Simulation summary

orthorhombic SnSi₁₁ (space group C222) by DFT (PBEsol) => N(E) within ~0.4 eV of EF 0.365 states/eV per atom
CdAlGaTe4 (space group I-4) by DFT (r2SCAN) => volumetric mass density 5.175 g/cm3, mean nearest-neighbor separation 2.666 Å, a 6.231 Å, unit cell dimension c 11.89 Å, avg. NN distance at the Ga site (4 neighbors) 2.646 Å